1. monoclinic AuAl [P21/m], (100) slab: LDA surface energy 0.64 J/m^2
2. hexagonal Hf2In [P63/mmc], (20-23) slab: r²SCAN surface energy 1.58 J/m^2
3. monoclinic Ag4HgGe2S7 [Cc], (110) slab: r²SCAN surface energy 0.29 J/m^2
4. triclinic Li2CaMo6Se8 [P-1], (010) slab: r²SCAN (remark: perhaps lowered by a distortion) surface energy 0.39 J/m^2
5. rhombohedral Th2GeTe [R-3m], (10-17) slab: PBEsol surface energy 0.99 J/m^2
6. pyrochlore Gd2Pd2O7, (111) slab: r²SCAN (remark: may be polar) surface energy 1.47 J/m^2
7. TiNb2O7 [P-1], (001) surface: r²SCAN surface energy 0.66 J/m^2
8. monoclinic Ga2Te2S [Cc], (010) slab: r2SCAN+rVV10 surface energy 0.44 J/m^2